Computed values

formula & symmetry & system & functional & largest spin moment on one atom [μB] \\
\hline
Na2MnP2O7 & P-1 & - & DFT (LDA) & 4.820 \\
orthorhombic CrAs2 (chromium diarsenide) & Cmc21, orthorhombic & (010) facet, thickness t = 5.7 Å & BLYP+U & 3.687 \\